r2SCAN run on Hf2GaC in R3m finished: basal-plane ρλ = 14.47 10⁻¹⁶ Ω m², out-of-plane (c-axis) ρλ product = 110.7 10⁻¹⁶ Ω m², total energy with respect to the P63/mmc structure = 37.21 meV atom⁻¹
PBEsol run on CaZn2In in P4/mmm finished: basal-plane ρλ = 9.319 10⁻¹⁶ Ω m², out-of-plane (c-axis) ρλ product = 6.921 10⁻¹⁶ Ω m², ν_VRH = 0.262, polycrystalline longitudinal sound velocity = 3.862 km/s, transverse acoustic velocity vT in polycrystalline form = 2.194 km/s, Debye characteristic temperature from elastic data = 264.0 K
r2SCAN run on HfNbC2 in R-3m finished: basal-plane ρλ = 11.03 10⁻¹⁶ Ω m², out-of-plane (c-axis) ρλ product = 10.15 10⁻¹⁶ Ω m²
PBEsol run on BaAl2Zn2 in I4/mmm finished: basal-plane ρλ = 11.59 10⁻¹⁶ Ω m², out-of-plane (c-axis) ρλ product = 18.59 10⁻¹⁶ Ω m², ν_VRH = 0.228, polycrystalline longitudinal sound velocity = 4.615 km/s, transverse acoustic velocity vT in polycrystalline form = 2.741 km/s, Debye characteristic temperature from elastic data = 324.8 K
r2SCAN run on BaGaGe in P-6m2, constrained to the BaAuGe lattice finished: basal-plane ρλ = 14.76 10⁻¹⁶ Ω m², out-of-plane (c-axis) ρλ product = 44.26 10⁻¹⁶ Ω m²
PBEsol run on SrNi2B2N in I4/mmm finished: basal-plane ρλ = 8.847 10⁻¹⁶ Ω m², ν_VRH = 0.316, polycrystalline longitudinal sound velocity = 6.463 km/s, transverse acoustic velocity vT in polycrystalline form = 3.350 km/s, Debye characteristic temperature from elastic data = 502.2 K
PBEsol run on PtRhAl2 in I-4m2, constrained to the PtNiAl2 lattice finished: basal-plane ρλ = 9.363 10⁻¹⁶ Ω m², out-of-plane (c-axis) ρλ product = 10.40 10⁻¹⁶ Ω m²
PBEsol run on PtNiSi2 in P4mm finished: basal-plane ρλ = 19.67 10⁻¹⁶ Ω m², out-of-plane (c-axis) ρλ product = 13.11 10⁻¹⁶ Ω m²
r2SCAN run on IrIn2 in P4/mmm finished: basal-plane ρλ = 17.40 10⁻¹⁶ Ω m², out-of-plane (c-axis) ρλ product = 15.30 10⁻¹⁶ Ω m²
PBEsol run on LaPd3Au2 in P6/mmm finished: basal-plane ρλ = 21.72 10⁻¹⁶ Ω m², out-of-plane (c-axis) ρλ product = 11.16 10⁻¹⁶ Ω m², ν_VRH = 0.328, polycrystalline longitudinal sound velocity = 4.191 km/s, transverse acoustic velocity vT in polycrystalline form = 2.120 km/s, Debye characteristic temperature from elastic data = 265.5 K
PBEsol run on BaPdCuGa in R3m finished: basal-plane ρλ = 9.624 10⁻¹⁶ Ω m², ν_VRH = 0.334, polycrystalline longitudinal sound velocity = 3.525 km/s, transverse acoustic velocity vT in polycrystalline form = 1.759 km/s, Debye characteristic temperature from elastic data = 207.9 K
PBEsol run on SrAgPtSi2 in I-4m2 finished: basal-plane ρλ = 13.94 10⁻¹⁶ Ω m², out-of-plane (c-axis) ρλ product = 11.56 10⁻¹⁶ Ω m², ν_VRH = 0.296, polycrystalline longitudinal sound velocity = 4.635 km/s, transverse acoustic velocity vT in polycrystalline form = 2.493 km/s, Debye characteristic temperature from elastic data = 312.3 K
r2SCAN run on PdAuMg in I4mm finished: basal-plane ρλ = 12.13 10⁻¹⁶ Ω m², out-of-plane (c-axis) ρλ product = 10.04 10⁻¹⁶ Ω m²
PBEsol run on Hf2IrAl3 in R-3m finished: basal-plane ρλ = 15.62 10⁻¹⁶ Ω m², out-of-plane (c-axis) ρλ product = 12.48 10⁻¹⁶ Ω m², ν_VRH = 0.245, polycrystalline longitudinal sound velocity = 5.265 km/s, transverse acoustic velocity vT in polycrystalline form = 3.060 km/s, Debye characteristic temperature from elastic data = 397.7 K
PBEsol run on CaOs2As2 in I4/mmm finished: basal-plane ρλ = 27.63 10⁻¹⁶ Ω m², out-of-plane (c-axis) ρλ product = 14.04 10⁻¹⁶ Ω m², ν_VRH = 0.276, polycrystalline longitudinal sound velocity = 4.392 km/s, transverse acoustic velocity vT in polycrystalline form = 2.442 km/s, Debye characteristic temperature from elastic data = 309.3 K
PBEsol run on RhCu4 in I4/mmm finished: basal-plane ρλ = 6.261 10⁻¹⁶ Ω m², out-of-plane (c-axis) ρλ product = 10.80 10⁻¹⁶ Ω m², ν_VRH = 0.353, polycrystalline longitudinal sound velocity = 5.190 km/s, transverse acoustic velocity vT in polycrystalline form = 2.472 km/s, Debye characteristic temperature from elastic data = 363.0 K